Ti2FePtSb2 in I-42d, (110) facet, 8.5 Å film; DFT-PBEsol; valence band maximum below the vacuum level: 4.38 eV
ordered Ge0.25Si0.75 in Pmmn, (001) facet, 10.9 Å film, hydrogen-capped; HSE12; theoretical bandgap: 2.06 eV
NbPd7 in I4/mmm; DFT (r2SCAN); lattice constant a: 3.952 angstrom; lattice parameter c: 15.49 angstrom; mass density: 11.50 g cm⁻³; mean nearest-neighbour (NN) spacing: 2.742 angstrom; shortest interatomic distance: 2.726 angstrom
Ti4CuAl3 in R3m, (11-20) facet, 7.1 Å film; DFT (r2SCAN); WF: 3.58 eV
InAl5 in P4/mmm, (110) facet, 6.3 Å film; r²SCAN+rVV10 (remark: doubtful); WF: 4.52 eV
CaAu3Zn3 in P63/m; HSEsol (remark: doubtful); electronic density of states near the Fermi level (within about 0.4 eV): 0.207 states/eV per atom
LaAg2Zn in R-3m; EV93; electronic density of states near the Fermi level (within about 0.2 eV): 0.740 states/eV per atom; Fermi velocity averaged over the Fermi surface: 4.525 10⁵ m/s
Ca5Ga in P4/mmm; hybrid DFT (HSE06); electronic density of states near the Fermi level (within about 0.2 eV): 0.640 states/eV per atom
beta-TaNO, As_N defect, 1 in 16; DFT (r2SCAN); substitutional energy: 6.11 eV
Mg2Y3Au3Zn in Cm, neutral Au vacancy (next to 2 Mg, 6 Y and 1 Zn), 27-atom cell; hybrid DFT (HSE06); electronic density of states near the Fermi level (within about 0.4 eV): 0.586 states/eV per atom
Nb3In in P4/mmm, (110) facet, 4.8 Å film; r²SCAN+SOC; WF: 4.58 eV
CaPdBN in P4/nmm; DFT-PBEsol; volume: 13.2 Å³/atom
ordered PbSe0.5Te0.5 in C2/m, (010) facet, 17.8 Å film; r²SCAN+rVV10; valence band maximum below the vacuum level: 4.91 eV
CdHg2Te3 in Cc, (010) surface, 6.9 Å film; hybrid DFT (HSE06); CBM depth below vacuum: 3.75 eV
stannite Cu2CdSnTe4; r²SCAN+D3(BJ)-ATM; theoretical largest E_g near the Fermi energy: 0.444 eV; theoretical highest occupied to lowest unoccupied eigenvalue gap: 0.205 eV
ZrTi2VS8 in P-1, neutral Ti vacancy (site 1 of 2), 36-atom cell, from the pure elements; DFT-PBEsol; defect formation energy: 5.54 eV
Zn3Al in P4/mmm, Cu_Zn defect (next to 4 Al and 8 Zn), 1 in 24; PET-OMat-S (machine-learned potential); substitutional energy: -0.15 eV
MgPtIn in F-43m; DFT-PBEsol; volume: 20.8 Å³/atom
2Ha-TaSe2, La_Ta defect, 1 in 8; DFT (LDA) (remark: doubtful: the cells may differ in a second way, such as a distortion that only some of them made, so their differences needn't come from the stated change); electronic density of states near the Fermi level (within about 0.4 eV): 0.589 states/eV per atom
Ca3AuSn3Ge2 in P-62m, (10-10) facet, 6.5 Å film; DFT (r2SCAN) (remark: doubtful); WF: 3.16 eV
Y5SiSe5 in P-1, V_Y^{0} defect (site 2 of 3), 33-atom cell; DFT (r2SCAN); mean radial shift ⟨Δr⟩ of the defect's first neighbours (negative if inward): 0.070 angstrom; maximum host-atom displacement: 0.105 angstrom
Cd2OS in I-42d, (110) surface, 7.7 Å film; DFT-PBEsol; valence band maximum below the vacuum level: 5.92 eV
Ru2NiCu in P4/mmm, V_Cu^{0} defect, 36-atom cell; hybrid DFT (HSE06); electronic density of states near the Fermi level (within about 0.4 eV): 0.780 states/eV per atom
Mn3Ir in Pm-3m, (111) facet, 4.1 Å film; HISS; theoretical bandgap: 0.00 eV; vs lab value: bulk Mn3Ir (L12 (AuCu3 type), Pm-3m): band gap 0 eV (metallic, no gap)
B-V2O5 in C2/c; hybrid DFT (HSE06); theoretical largest E_g near the Fermi energy: 2.779 eV; theoretical highest occupied to lowest unoccupied eigenvalue gap: 2.779 eV; vs lab value: V2O5 (Pmmn): band gap 2.3 eV
SnBi2As2S7 in Cm; LC-ωPBE (remark: doubtful: the k-mesh, or the interpolation on it, may be too coarse); theoretical bandgap: 3.69 eV
CdZn5S6 in R3, S_i^{0} defect, 24-atom cell, from the pure elements; r²SCAN+rVV10; defect formation energy: 1.64 eV
Rh2PdAl3 in P4/mmm; MS-PBEl; electronic density of states near the Fermi level (within about 0.4 eV): 0.305 states/eV per atom
ordered Sc0.5Al0.5N in Pm, V_Al^{0} defect (site 4 of 4), 32-atom cell, from the pure elements; DFT-PBEsol; defect formation energy: 8.45 eV
Gd2Ge2O7 in C2/m, F_O defect (site 3 of 3), 1 in 21; DFT-PBEsol (remark: doubtful); total magnetic moment per cell: 41.42 Bohr magnetons; largest on-site spin moment: 6.816 Bohr magnetons
Ca2Cu3ZnGa4 in P-4m2, V_Ga^{0} defect (site 1 of 3), 30-atom cell, from the pure elements; DFT (r2SCAN); defect formation energy: 1.57 eV
ordered Mg0.2Zn0.8Sc in P4/mmm, (110) facet, 9.3 Å film; DFT-PBEsol; electronic density of states near the Fermi level (within about 0.2 eV): 1.283 states/eV per atom